Task: estimate the TASK result for interstitial H near the interface of nitrided SiO2 on 4H-SiC(11-20) (6.8 Å into the 4H-SiC from interface 2, bonded to 1 C at charge +1, bonded to 4 Si at charge -1) (remark: one site in one model; a metastable level in HSE06; the same calculation in HSE06 missed its lab check).
Answer: Et − Ev (+1/0), 4H-SiC 2.22 eV and Et − Ev (0/-1), 4H-SiC 0.74 eV